With r2SCAN+rVV10, we obtain for monoclinic CdPoO₃ (Cc, No. 9) a bulk elastic modulus of 69 GPa.
With r²SCAN, we obtain for Sc3Ta5V16 (P-43m) a bulk elastic modulus of 147 GPa.
With r2SCAN+rVV10, we obtain for CrAsO3 (Pnma) a bulk elastic modulus of 171 GPa.
Calculations on orthorhombic ThOsIn (Pnma, No. 62) with r²SCAN yield a bulk elastic modulus of 122 GPa.
Calculations on TiNbIn2 (P4/mmm) with r²SCAN yield a bulk elastic modulus of 121 GPa.
Calculations on tetragonal UPSe (P4/nmm, No. 129) with r2SCAN+rVV10 yield a bulk elastic modulus of 91 GPa.
Calculations on rhombohedral Ni₂Se₃S (R3̄, No. 148) with r2SCAN+rVV10 yield a bulk elastic modulus of 84 GPa.
Calculations on rhombohedral Rb₂Zr(BO₃)₂ (R3̄m, No. 166) with r²SCAN yield a bulk elastic modulus of 71 GPa.